Computed values

When VNiNaO4 (Cmcm) is calculated with PBE+U, the lattice constant a is 5.653 Å, the unit cell dimension b is 8.857 Å and the length of lattice vector c is 6.790 Å.
We ran r²SCAN on Al2PSb (R3m) (at 4 GPa) and found that its lattice constant a is 4.040 Å, its length of lattice vector c is 19.94 Å, its volumetric mass density is 3.654 g/cm³, its avg. NN distance rNN is 2.414 Å, its distance from antimony to the closest atom in its first coordination shell is 2.552 Å and its maximum distance from Sb to its first-shell neighbors is 2.611 Å.
We ran GGA-PBEsol on InScSe3 (I-4m2) (-3% biaxial strain in the (001) plane) and found that its lattice constant a is 3.754 Å, its length of lattice vector c is 17.49 Å, its volumetric mass density is 5.346 g/cm³, its avg. NN distance rNN is 2.582 Å, its distance from indium to the closest atom in its first coordination shell is 2.534 Å and its maximum distance from In to its first-shell neighbors is 2.534 Å.
When GaAlPAs (Pmc2_1) (at 1 GPa) is calculated with GGA-PBEsol, the lattice constant a is 3.906 Å, the unit cell dimension b is 6.761 Å, the length of lattice vector c is 6.433 Å, the volumetric mass density is 3.961 g/cm³, the avg. NN distance rNN is 2.377 Å and the distance from arsenic to the closest atom in its first coordination shell is 2.429 Å.
When chalcopyrite SnCdSb2 is calculated with r²SCAN, the lattice constant a is 6.571 Å, the length of lattice vector c is 12.97 Å, the volumetric mass density is 5.629 g/cm³, the avg. NN distance rNN is 2.830 Å, the distance from cadmium to the closest atom in its first coordination shell is 2.827 Å and the maximum distance from Cd to its first-shell neighbors is 2.827 Å.
We ran GGA-PBE on Sn3Ge8Si3 (Cm) and found that its lattice constant a is 13.78 Å, its unit cell dimension b is 4.148 Å, its length of lattice vector c is 12.54 Å, its volumetric mass density is 4.758 g/cm³, its avg. NN distance rNN is 2.496 Å and its lattice angle β of the conventional cell is 95.99 deg.
When Cr4CdSrO8 (Immm) is calculated with PBE+U, the lattice constant a is 3.840 Å, the unit cell dimension b is 8.294 Å and the length of lattice vector c is 11.94 Å.
When TaSF2 (P4/mmm) (+1% biaxial strain in the (001) plane) is calculated with GGA-PBEsol, the lattice constant a is 4.091 Å, the length of lattice vector c is 4.660 Å, the volumetric mass density is 5.344 g/cm³, the avg. NN distance rNN is 2.117 Å, the distance from sulfur to the closest atom in its first coordination shell is 2.330 Å and the maximum distance from S to its first-shell neighbors is 2.330 Å.